First-principles data

[HSE06] Sc6Rh5Ge [#71]: calculated band gap = 0.00 eV
[HSE06] Mg2Zn3SSe4 (100) surface [#44], 8.0 Å film: surface energy = 0.41 J/m2
[r2SCAN] VWAsP [#31]: volume = 14.9 Å³/atom
[rVV10] HgZnSTe [#3]: shear modulus (Hill average) = 13.28 GPa, Young's modulus (Hill average) = 35.06 GPa, Poisson's ratio (Hill average) = 0.320
[HSE06] MgCu5, film, in (110) orientation,, about 10 Å thick ({311} on the underlying cubic axes), with Ag for the outermost Cu: work function = 4.17 eV
[r2SCAN] D019 Fe3Ga (10-10) surface [#194], 4.4 Å film: density of states within about 0.2 eV of the Fermi level = 0.643 states/eV per atom, spin polarisation near the Fermi level = -49.54 %, largest spin moment on one atom = 2.684 μB
[WC] LaYBC2 [#107]: density of states within about 0.2 eV of the Fermi level = 0.306 states/eV per atom
[r2SCAN+rVV10] NiCl2 [P63mc], Te substituting for Cl (site 2 of 2), 1 in 16: substitution energy = 2.66 eV